Crystal & Case & Functional & Remark & Result \\
\hline
RhCl3 on the (111) surface of rhodium & - & rev-vdW-DF2 & some starts fell apart, so it may be short-lived & ΔZPE of adsorption 0.02 eV; adsorbate net charge from Bader charge analysis -0.74 e; work-function difference between the surface with and without the adsorbate, one adsorbate per 1.01 nm² 0.07 eV; highest unscaled harmonic adsorbate frequency ω$_{max}$ 245 cm⁻¹ \\
SiCl$_2$F$_2$ on the Si-terminated (111) surface of C54-phase TiSi$_2$ & - & rev-vdW-DF2 & - & ΔZPE of adsorption 0.02 eV; adsorbate net charge from Bader charge analysis -0.05 e; work-function difference between the surface with and without the adsorbate, one adsorbate per 1.36 nm² 0.06 eV; highest unscaled harmonic adsorbate frequency ω$_{max}$ 942 cm⁻¹ \\
Ni(iPr-amd)2 adsorbed on Ni-terminated δ-Ni2Si(100) (axes b < a < c) & iPr-amd: N,N'-diisopropylacetamidinate & rev-vdW-DF2 & - & ΔZPE of adsorption 0.02 eV; adsorbate net charge from Bader charge analysis 0.01 e; work-function difference between the surface with and without the adsorbate, one adsorbate per 1.57 nm² -1.47 eV; highest unscaled harmonic adsorbate frequency ω$_{max}$ 3050 cm⁻¹ \\
cyclo[CH$_2$CH$_2$CH$_2$CHCH] adsorbed on RuSi(110) (CsCl structure) with mixed Ru/Si termination & - & rev-vdW-DF2 & - & ΔZPE of adsorption 0.01 eV; adsorbate net charge from Bader charge analysis -0.08 e; work-function difference between the surface with and without the adsorbate, one adsorbate per 0.97 nm² -0.88 eV; highest unscaled harmonic adsorbate frequency ω$_{max}$ 3069 cm⁻¹ \\
SiBr3N(CH3)2 adsorbed on Si-terminated hexagonal MoSi2(10-11) & - & rev-vdW-DF2 & - & ΔZPE of adsorption 0.02 eV; adsorbate net charge from Bader charge analysis -0.02 e; work-function difference between the surface with and without the adsorbate, one adsorbate per 1.07 nm² -0.17 eV; highest unscaled harmonic adsorbate frequency ω$_{max}$ 3028 cm⁻¹ \\
Hdmpd adsorbed on Ru(10-15) & Hdmpd: 2,4-dimethyl-1,3-pentadiene & rev-vdW-DF2 & - & ΔZPE of adsorption -0.01 eV; adsorbate net charge from Bader charge analysis -0.36 e; work-function difference between the surface with and without the adsorbate, one adsorbate per 1.35 nm² -0.54 eV; highest unscaled harmonic adsorbate frequency ω$_{max}$ 3041 cm⁻¹ \\
adsorbed SiI$_3$OCH$_3$ on Si-terminated TaSi$_2$(10$\bar{1}$2) & - & rev-vdW-DF2 & - & ΔZPE of adsorption 0.01 eV; adsorbate net charge from Bader charge analysis -0.02 e; work-function difference between the surface with and without the adsorbate, one adsorbate per 1.53 nm² -0.53 eV; highest unscaled harmonic adsorbate frequency ω$_{max}$ 3033 cm⁻¹ \\
Al(EtCp)Cl2 adsorbed on Al-terminated RuAl(100) & - & rev-vdW-DF2 & - & ΔZPE of adsorption -0.09 eV; adsorbate net charge from Bader charge analysis -1.75 e; work-function difference between the surface with and without the adsorbate, one adsorbate per 1.61 nm² 0.38 eV; highest unscaled harmonic adsorbate frequency ω$_{max}$ 3039 cm⁻¹ \\
adsorbed AlBr$_2$I on Al-terminated Al$_3$Ti(110) & - & rev-vdW-DF2 & - & ΔZPE of adsorption 0 eV; adsorbate net charge from Bader charge analysis -1.20 e; work-function difference between the surface with and without the adsorbate, one adsorbate per 1.4 nm² 0.52 eV; highest unscaled harmonic adsorbate frequency ω$_{max}$ 296 cm⁻¹ \\
BH$_3$/Mo(110) & - & rev-vdW-DF2 & - & ΔZPE of adsorption 0.06 eV; adsorbate net charge from Bader charge analysis -0.71 e; work-function difference between the surface with and without the adsorbate, one adsorbate per 1.12 nm² -0.05 eV; highest unscaled harmonic adsorbate frequency ω$_{max}$ 2048 cm⁻¹ \\
I2 adsorbed on Si-terminated NbSi2(10-12) & - & rev-vdW-DF2 & some starts fell apart, so it may be short-lived & ΔZPE of adsorption 0.01 eV; adsorbate net charge from Bader charge analysis -0.29 e; work-function difference between the surface with and without the adsorbate, one adsorbate per 1.53 nm² 0.64 eV; highest unscaled harmonic adsorbate frequency ω$_{max}$ 130 cm⁻¹ \\
Al(CH$_3$)$_2$Cl/W(110) & - & rev-vdW-DF2 & some starts fell apart, so it may be short-lived & ΔZPE of adsorption 0 eV; adsorbate net charge from Bader charge analysis -0.08 e; work-function difference between the surface with and without the adsorbate, one adsorbate per 1.14 nm² -0.28 eV; highest unscaled harmonic adsorbate frequency ω$_{max}$ 3023 cm⁻¹ \\